We ran r²SCAN on an O atom (bonded to 3 In at 2.09 to 2.11 Å) in amorphous In2O3 (defect-free, quenched sample 1) (remark: such values missed their lab check; a learned potential made the glass) and found that its ¹⁷O quadrupolar coupling constant C_Q is 5.74 MHz and its η_Q is 0.28.

When butanethiol adsorbed on bare Ru(10-10) (0.92 nm² cell) is calculated with RPBE//r²SCAN+rVV10 (remark: not checked against measurements; its electronic state is in doubt; r2SCAN+rVV10's magnetism here may be an artefact), the molecular ΔE_ads (negative for binding) is -0.67 eV.

When H2 adsorbed on a full inhibitor layer of bis(dimethylamino)dimethylsilane (bound by SiMe2(NMe2)2 + H* → SiC4H12N* + C2H7N; 1.7 per nm²) on amorphous HfO₂ with 6.7 OH/nm² (1.19 nm² supercell) is calculated with rev-vdW-DF2//r²SCAN+rVV10 (remark: r2SCAN+rVV10 missed its lab check on layers' densities and losses; one patch of a glass that a learned potential made), the molecular ΔE_ads (negative for binding) is -0.07 eV.

We ran harmonic transition-state theory on optB88-vdW//rev-vdW-DF2 on the reaction Mo(PhEt)2* → Mo(cyclo[C(CHCH3)CHCHCHCHCH])(PhEt)* + H* on Mo(110) precovered with 0.6 PhEt per nm² (1.75 nm² cell, PhEt: ethylbenzene) (remark: the same calculation in rev-vdW-DF2 missed its lab check on clean surfaces' barriers; may be too fast, as any rise to the separated fragments isn't counted) and found that its log10 k_fwd (s⁻¹) at 200 °C is 11.5, its log10 k_fwd (s⁻¹) at 300 °C is 11.8 and its log10 k_fwd (s⁻¹) at 400 °C is 12.1.

We ran rev-vdW-DF2 on loss of one H from SiHOC(CH₃)(CHC(CH₃)(O))* to form SiOC(CH₃)(CHC(CH₃)(O))* and H* on cobalt (0001) (remark: this method missed its lab check) and found that its energy barrier for the surface reaction from the adsorbed initial state is 0.57 eV.

When bis(ethylcyclopentadienyl)ruthenium adsorbed on a full inhibitor layer of butanal (bound by butanal + H* → C4H9O*; 3.0 per nm²), less one molecule per cell, on hydroxylated m-ZrO₂(1̄11) with 4.5 × 10¹⁴ bridging OH/cm² (1.33 nm² supercell) is calculated with r²SCAN+rVV10, the minimum H(molecule)–Zr(surface) distance is 2.62 Å, the elevation of the precursor's Ru above the highest non-hydrogen atom of the undisturbed layer is -0.2 Å and the q_Bader of the adsorbed molecule is 0.03 e.

When (100) cleavage through a layer of substitutional As on Si sites in Si in Fd3̄m (Γ_As = 1.69 nm⁻² (1 per 4 primitive 2D cells), cell charge q = 0, cleaved between atomic planes spaced by 1.36 Å) is calculated with r²SCAN, the max. atomic magnetic moment (rigid opening displacement δ = 1.4 Å) is 0.07 Bohr magnetons, the max. atomic magnetic moment (rigid opening displacement δ = 2.2 Å) is 0.17 Bohr magnetons and the largest site magnetic moment with the two halves moved rigidly far apart is 0.23 Bohr magnetons.

When an O atom (bonded to 3 In; 3.36 Å from the defect) at an O vacancy (charge +2; the missing O was bonded to 2 In and 1 Zn; nearest metals In at 2.1 Å, Zn at 2.2 Å, In at 2.6 Å, In at 3.3 Å and In at 3.4 Å) in amorphous In-Ga-Zn-O (In:Ga:Zn = 10:1:1) is calculated with r²SCAN (remark: such values missed their lab check; a learned potential made the glass), the ¹⁷O quadrupolar coupling constant C_Q is -3.45 MHz and the η_Q is 0.14.